First-principles data

trigonal Mg1 O6 Sn1 Zn4 (space group No. 156) by MACE-MPA-0 (machine-learned potential) -> lowest optical phonon at the zone centre (negative if imaginary) 20.67 cm⁻¹
rhombohedral Ge5 Si3 Sn2 (space group No. 160) by GFN1-xTB (tight binding) -> volume 24.9 Å³/atom